Calculated properties

compound	functional	remark	energy of adsorbed O [eV]
Pt overlayer on Ru(0001) at a temperature of 175 °C and a pressure of 1000 Pa	VASP (RPBE)	counted from water less hydrogen	1.92
(111) facet of Pt (170 °C, 1000 Pa)	our DFT code (PBE)	counted from water less hydrogen	1.19
Rh(111), 135 °C, 100 Pa	our DFT code (PBE)	counted from water less hydrogen	0.68
Os3Pd/Os(0001), 350 °C, 100 Pa	RPBE	counted from water less hydrogen	-0.40
Os(0001) at −2% strain, 230 °C, 10000 Pa	VASP (RPBE)	counted from water less hydrogen	0.17
Rh/Ru(0001), 100 °C, 100 Pa	RPBE	counted from water less hydrogen	0.74
Cu overlayer on Ni(111) at a temperature of 160 °C and a pressure of 100 Pa	VASP (RPBE)	counted from water less hydrogen	1.12
Pt/Rh(111) (ε = +1%, T = 250 °C, p = 100 Pa)	our DFT code (PBE)	counted from water less hydrogen	1.85